First-principles data

Compound  Symmetry  System  Method  Remark  Energy of formation [eV]
RuNi2Cu  P-6m2  neutral Ni vacancy, 36-atom supercell, elemental reference states  r2SCAN+rVV10  -  1.68
Sr2MnSi2O7 melilite  -  neutral antisite Si on the Mn sublattice, 48-atom supercell, elemental reference states  r2SCAN+rVV10  doubtful: it includes the strain energy of another functional's geometry  2.73
Sc5Pd4Si6  C2/m  neutral Si vacancy (next to 2 Pd, 6 Sc and 1 Si), 30-atom cell, from the pure elements  OFR2  doubtful: it includes the strain energy of another functional's geometry  3.07
Na2LiTaS4  P-42m  neutral antisite Ta on the Li sublattice, 32-atom supercell, elemental reference states  vdW-DF-cx  -  2.66
Na3Ba3PBi2  P31m  neutral P self-interstitial, 27-atom supercell, elemental reference states  r²SCAN  -  0.18
Sn2ZnO3  Pmmn  neutral O vacancy (next to 2 Sn and 2 Zn), 24-atom supercell, elemental reference states  LDA  doubtful: it includes the strain energy of another functional's geometry  4.15
WMoSTe3  P3m1  neutral W vacancy (next to 3 S and 3 Te), 48-atom supercell, elemental reference states  MS0  doubtful: it includes the strain energy of another functional's geometry  3.09
SnSi2  P2/m  neutral Si vacancy (site 1 of 4), supercell of 24 atoms, under tin-rich conditions  r2SCAN+rVV10  -  1.78